DFT results

compound, symmetry, theory, calculated band gap [eV]
Au₂Y, "I4/mmm, #139", DFT (PBE), 0.0